monoclinic ClHK<sub>2</sub>O (010) (P2<sub>1</sub>/m, monoclinic), 8.3 Å film by WC → IP 4.61 eV
Ba<sub>2</sub>NaO<sub>6</sub>Ru, film with its surfaces parallel to the (110) planes, about 12 Å thick, with S for the outermost O by HSE → IP 5.09 eV
orthorhombic gallium orthotantalate (GaTaO<sub>4</sub>) (Pna2<sub>1</sub>, orthorhombic), (010) face, 9.3 Å film by HSE → IP 9.13 eV
Li2BaGeO4 (I-42m), (100) surface, 13.4 Å film by r²SCAN+D3(BJ)-ATM → IP 6.05 eV
Br<sub>3</sub>CaIn, film with its surfaces parallel to the (010) planes, about 14 Å thick, with Tl for the outermost In by DFT-LDA → IP 5.57 eV
Y2Ge3N4O3 (P-421m), (100) surface, 7.8 Å film by r²SCAN+D3(BJ) → IP 4.77 eV
CdGa4Sb4S (R3m), (11-20) surface, 6.4 Å film by r²SCAN → IP 5.01 eV
rhombohedral ClHOTh (R-3m, rhombohedral), 2D sheet, 2 layers by r²SCAN → IP 8.12 eV
orthorhombic Ag<sub>2</sub>STe (100) (Cmc2<sub>1</sub>, orthorhombic), 4.4 Å film by DFT-LDA → IP 5.10 eV
orthorhombic Al<sub>5</sub>P<sub>3</sub>Sb<sub>2</sub> (100) (Imm2, orthorhombic), 4.1 Å film by HISS → IP 6.39 eV
Na2PdH4 (I4/mmm), (101) surface, 12.3 Å film by HSE → IP 5.84 eV
tetragonal NiRuSb<sub>2</sub>Ti<sub>2</sub> (110) (I-42d, tetragonal), 8.5 Å film by HISS → IP 4.65 eV
trigonal GaInSSe (P3m1, trigonal), 2D sheet, 1 layer by DFT-LDA → IP 6.12 eV
tetragonal As<sub>4</sub>SiSnZn<sub>2</sub> (100) (I-42m, tetragonal), 14.2 Å film by r²SCAN+D3(BJ) → IP 5.25 eV
tetragonal Fe<sub>2</sub>Na<sub>2</sub>OSe<sub>2</sub> (100) (I4/mmm, tetragonal), 8.0 Å film by HSE12s → IP 4.00 eV
arsenopyrite-type AsFeTe (010), 12.1 Å film by HSEsol → IP 5.77 eV